DFT results

compound  system  method  remark  log10 of the equilibrium fractional coverage by the intact molecule, ignoring reactions (250 °C)
non-crystalline HfO<sub>2</sub> with 6.7 surface OH groups per square nanometer  bis(cyclopentadienyl)dihydridomolybdenum adsorbed, cell footprint 1.19 nm², gas pressure set to 10 Pa  transition-state theory on HSE06-D3(BJ)//r2SCAN+rVV10  not checked against measurements; one patch of a glass that a learned potential made  0.0